Computed values

compound; symmetry; case; functional; remark; result
wurtzite GaN; P63mc; Be–vacancy defect pair (Be_Ga–V_Ga), total spin moment of 3 μB in the -1 charge state and 2 μB in the -2 charge state, with a metastable structure in the -2 charge state; DD-r2SCAN; "the spin is unsure; such values missed their lab check"; photoluminescence linewidth at 0 K for recombination of a valence-band hole with the defect in charge state -2 0.36 eV
B1 MgO; -; substitutional Rh on the Mg site, μ_tot(q = 0) = 1 μB, μ_tot(q = -1) = 2 μB; r²SCAN; such values missed their lab check; photoluminescence linewidth at 0 K for recombination of a valence-band hole with the defect in charge state -1 0.68 eV
3C-GaP; -; H at an interstitial site, total spin moment of 0 μB in the +1 charge state and 1 μB in the 0 charge state, with a metastable structure in the +1 charge state; HISS; "one charge is never the lowest (negative U); such values missed their lab check"; "spectral width of the emission at T = 0 K (e⁻ capture, initial q = +1) 0.19 eV; photoluminescence linewidth at 0 K for recombination of a valence-band hole with the defect in charge state 0 0.19 eV"
ZrHfO4; Pc; W–H defect pair (W_Hf–H_i), total spin moment of 1 μB in the +2 charge state and 2 μB in the +1 charge state, with a metastable structure in the +2 charge state; HISS; "the pair isn't bound at some charges; the host also self-traps holes; such values missed their lab check"; photoluminescence linewidth at 0 K for recombination of a valence-band hole with the defect in charge state +1 0.58 eV